When an yttrium-on-hafnium substitution next to a copper interstitial defect in monoclinic hafnia (charge state +1, total spin 1/2, approximate point group C1) is calculated with HSE06, the total copper spin population is 0.64 electrons, the total hafnium spin population is -0.01 electrons, the total oxygen spin population is 0.38 electrons and the total yttrium spin population is 0.00 electrons.